Computed values

[r2SCAN+rVV10] C10H40Mn2N10S6Sn2 [P-1]: mean electron mass = 7.10 m_e